DFT results

compound	case	functional	remark	result
hydroxylated α-Al2O3(0001) (15.3 bridging OH/nm²)	Al atom (in CH2Al; bonded to C, and to 3 O of the surface) of the adsorbed product of the step O-AlMe2* → O-Al(CH2)* + CH4 (earlier: AlMe3 monomer binds at O-H and loses Me as CH4), areal coverage of 0.73 per square nanometer	r2SCAN ΔSCF on r2SCAN+rVV10 geometries	not checked against measurements; the product may have lower forms	core-level Al 2p3/2 binding-energy shift (relative to Al bonded to 3 C in gaseous AlMe3) -2.68 eV; initial-state part of the Al 2p3/2 shift (relative to Al bonded to 3 C in gaseous AlMe3) -1.52 eV; final-state (screening) part of the Al 2p3/2 shift (relative to Al bonded to 3 C in gaseous AlMe3) -1.16 eV
bare AlN(10-10) surface	surface Al atom (bonded to 3 N, and to Cl of the adsorbate; 0.1 Å below the adsorbate-free surface's top heavy atom) beside intact adsorbed Cl2, areal coverage of 1.08 per square nanometer	HSE06 ΔSCF on r2SCAN+rVV10 geometries	its lab check passed, but had no case like this; at best metastable, as a reacted form is lower	core-level Al 2p3/2 binding-energy shift (relative to the substrate's own line) 0.89 eV